Simulation summary

1. Si DB (three Si back bonds) with the DB atom replaced by Sb near the HfO$_{2}$/Si(001) interface, distance from interface 2 0.7 Å, within Si, underside (001) face adjoining HfO$_{2}$: HSE06 (remark: one site in one model; not checked against measurements) passivation reaction energy (negative if exothermic) exchanging atoms with rhombohedral Sb and Si (Fermi level at mid-gap of Si) -0.82 eV
2. Si dangling bond (backed by two O and one Si) with Sb in place of the Si near the interface of SiO2 on Si(110), 1.4 Å deep in a-SiO$_{2}$, measured from interface 1: r2SCAN (remark: one site in one model; not checked against measurements) passivation reaction energy (negative if exothermic) exchanging atoms with rhombohedral Sb and Si (Fermi level at mid-gap of Si) 1.13 eV